First-principles data

Within DFT-LDA, Ce2SnO6 in P-3m1 is found to have a m$_e$* of 2.15 m₀.

Within r2SCAN meta-GGA, CaPbHfTiO$_6$ in Pm, monoclinic (under an applied pressure of 3 GPa) (remark: doubtful: the cells may differ in a second way, such as a distortion that only some of them made, so their differences needn't come from the stated change) is found to have a m$_e$* of 1.51 m₀.

Within PW91, KCu2NbSe4 in Ama2 (at 1 GPa) (remark: doubtful) is found to have a m$_e$* of 1.42 m₀.

Within DFT (PBE), HfTiO4 in P-421m (-0.5% uniaxial strain along [100]) (remark: doubtful) is found to have a m$_e$* of 3.54 m₀.

Within PW91+U, lanthanum yttrium oxide in P3m1, trigonal is found to have a m$_e$* of 1.04 m₀.

NaLi2F3 in P2/m (+1% biaxial strain in the (010) plane, other dimensions held) was studied in DFT (PBEsol), where its m$_e$* equals 0.72 m₀.

Within vdW-DF-cx, ordered Ga$_{0.5}$Al$_{0.5}$N in Cm, monoclinic is found to have a m$_e$* of 0.24 m₀.

H$_2$SeO$_4$ in P2$_1$2$_1$2$_1$, orthorhombic (+1% uniaxial deformation along [010], cell otherwise fixed) was studied in rev-vdW-DF2, where its m$_e$* equals 0.64 m₀.

inverse spinel MgGa2O4 in Imma (-2.4% uniaxial strain along [010]) was studied in PBE+D3(BJ), where its m$_e$* equals 0.27 m₀.

Hf2SSe3 in P3m1 (+2.4% uniaxial strain along [11-20]) was studied in DFT-LDA (remark: doubtful: the gap is so narrow that the bands may be inverted), where its m$_e$* equals 0.43 m₀.

Within DFT (PBEsol), Cd5S3Se2 in R3m (+2% biaxial strain in the (0001) plane) is found to have a m$_e$* of 0.08 m₀.

SrCaC2O6 in Pmc21 (+0.75% biaxial strain in the (001) plane) was studied in DFT-LDA, where its m$_e$* equals 1.10 m₀.

Within DFT (PBE), RbSb$_2$ in C2/m, monoclinic (remark: doubtful: the gap is so narrow that the bands may be inverted) is found to have a m$_e$* of 0.19 m₀.

MgSnO2 in Imma was studied in r2SCAN+D3(BJ) (remark: doubtful), where its m$_e$* equals 0.79 m₀.

SiGeP$_2$O in P2$_1$, monoclinic ((010) in-plane biaxial strain of +1%) was studied in r2SCAN meta-GGA, where its m$_e$* equals 0.45 m₀.

Within revPBE, Mg3ZnSe4 in Cmmm is found to have a m$_e$* of 0.25 m₀.

Within DFT (PBE), BaCaTi2O6 in Amm2 (on the lattice of BaSrTi2O6) is found to have a m$_e$* of 0.73 m₀.

Within PBE+U, ordered CuGa$_{0.5}$Al$_{0.5}$O$_2$ in P$\bar{3}$m1, trigonal is found to have a m$_e$* of 0.49 m₀.

ordered In$_{0.25}$Sc$_{0.5}$Al$_{0.25}$N in P$\bar{4}$m2, tetragonal ((001) in-plane biaxial strain of +0.75%) was studied in r2SCAN meta-GGA, where its m$_e$* equals 0.32 m₀.

Within DFT (PBEsol), ordered Sc$_{0.875}$In$_{0.125}$N in C2/m, monoclinic (+1% biaxial strain in (010), no Poisson relaxation) is found to have a m$_e$* of 0.26 m₀.

Within LDA+U, ordered LiIn$_{0.5}$Ga$_{0.5}$O$_2$ in P$\bar{6}$m2, hexagonal is found to have a m$_e$* of 0.31 m₀.

Within r2SCAN meta-GGA, orthorhombic CsRbPdIBr5 in Imm2 (remark: doubtful) is found to have a m$_e$* of 0.49 m₀.

Within r2SCAN meta-GGA, AlInN2 in P-4m2 (on the lattice of AlGaN2) is found to have a m$_e$* of 0.24 m₀.

Within DFT-LDA, ordered YGaAl$_{0.5}$In$_{0.5}$N$_3$ in P1, triclinic (+1.5% uniaxial deformation along [001], cell otherwise fixed) is found to have a m$_e$* of 0.37 m₀.

Within RPBE, Pb2HfZrO6 in R3m is found to have a m$_e$* of 0.37 m₀.

Within PW91, a sheet of InSe (-0.75% biaxial strain in its plane) is found to have a m$_e$* of 0.18 m₀.

Mn$_2$PI in Cm, monoclinic (-3% uniaxial deformation along [100], cell otherwise fixed) was studied in DFT (PBE) (remark: doubtful), where its m$_e$* equals 0.55 m₀.

GeHf2O6 in C2 (+3.6% biaxial strain in the (100) plane, other dimensions held) was studied in DFT (PBE), where its m$_e$* equals 0.65 m₀.

Cs2SnPbCl6 in P4/mmm (+2% biaxial strain in the (001) plane) was studied in DFT (PBE), where its m$_e$* equals 0.25 m₀.

GaScAl2O6 in R3 was studied in DFT (PBEsol), where its m$_e$* equals 0.45 m₀.

MgZn$_5$S$_6$ in R3, rhombohedral was studied in DFT (PBE), where its m$_e$* equals 0.19 m₀.

Within PBE+D3(BJ), ordered W$_{0.75}$Mo$_{0.25}$Se$_2$ in Imm2, orthorhombic ((001) in-plane biaxial strain of +1%) (remark: doubtful) is found to have a m$_e$* of 0.50 m₀.